A neutral vanadium antisite on the Mo site (site 2 of 3) in TaVMo6 (space group P4/mmm, no. 123) (32-atom simulation cell, with respect to the elemental phases) was studied in r2SCAN+SOC, where its defect formation energy equals -0.11 eV. Within DFT-PBEsol, a neutral N interstitial in Cu2RhSe4 (space group P2/m) (28-atom cell, from the pure elements) is found to have a defect formation energy of 2.49 eV. A neutral Pd-site vacancy in BaLaPd2As2 (space group P-3m1, no. 164) (24-atom simulation cell, with respect to the elemental phases) was studied in AM05 (remark: doubtful: it includes the strain energy of another functional's geometry), where its defect formation energy equals 1.21 eV. A neutral H interstitial in NbMnAu2 (space group P4/mmm) (32-atom cell, from the pure elements) was studied in DFT (r2SCAN) (remark: doubtful: it includes the strain energy of another functional's geometry), where its defect formation energy equals 0.04 eV. A neutral O vacancy (next to 2 Co and 1 Ni) in Co3Ni2O8 (space group C2/m) (26-atom cell, from the pure elements) was studied in DFT-PBEsol, where its defect formation energy equals 2.18 eV. A neutral Zn antisite on the Rh site (site 1 of 2) in Rh3Zn (space group I4/mmm, no. 139) (supercell of 32 atoms, under zinc-rich conditions) was studied in hybrid DFT (HSE06) (remark: doubtful: it includes the strain energy of another functional's geometry), where its defect formation energy equals -0.20 eV. Within DFT-PBEsol, a neutral Ca vacancy (site 3 of 3) in Ca4NBiSe (space group Cmcm) (28-atom cell, from the pure elements) is found to have a defect formation energy of 3.82 eV. Within PET-MAD-S 1.6+D3(BJ) (machine-learned potential), a neutral S-on-Se antisite in MoSSe (space group Pmma) (24-atom cell, from the pure elements) is found to have a defect formation energy of -0.46 eV.